Calculated properties

the gas-phase reaction SbMe2(vinyl) → SbMe2 + vinyl was studied in a collision-limit estimate on ωB97M(2)//PBE0-D3(BJ) (remark: not checked against measurements), where its log10 of the upper-bound first-order rate constant (s⁻¹) in the high-pressure limit at 200 °C equals -12.9, its log10 of the upper-bound first-order rate constant (s⁻¹) in the high-pressure limit at 300 °C equals -7.4 and its log10 of the upper-bound first-order rate constant (s⁻¹) in the high-pressure limit at 400 °C equals -3.5.

The etch step *AlBr + *Br → AlBr2(g) (the Al is an adatom, and takes Br from the terrace) on Al(111) + 3.6 Br nm⁻² (terrace) (1.10 nm² slab cell) was studied in r²SCAN+rVV10 (remark: not checked against measurements; another form of the site takes a further ligand with no barrier; the open-shell product is less sure), where its reaction energy including product desorption equals 1.87 eV.